Formula  Symmetry  Case  Method  Remark  a_iso(²⁷Al) [MHz]  b(²⁷Al) = (A∥ − A_iso)/2 [MHz]
sapphire (Al₂O₃)  -  pair made of aluminum-site zirconium and aluminum-site hafnium, charge -1, spin 1/2, about C1 symmetry, nucleus: Al with 6 O at 1.74 to 2.06 Å, 3.33 Å from the atom with the most spin, mean of 2 alike  r²SCAN on HSE06 geometries  the isotropic part lacks core polarization  19.2  1.11
wurtzite AlN  P6₃mc, No. 186  pair made of nitrogen-site oxygen and aluminum-site boron, charge 0, spin 1/2, about Cs symmetry, nucleus: Al with 4 N at 1.87 to 1.90 Å, 4.82 Å from the atom with the most spin, mean of 2 alike  DD-PBE0 on HSE06 geometries  the isotropic part lacks core polarization  15.9  0.83